Compound; Symmetry; Theory; Energy of formation [eV/atom]
monoclinic Ta2Ti3C4; #12; r2SCAN; -0.9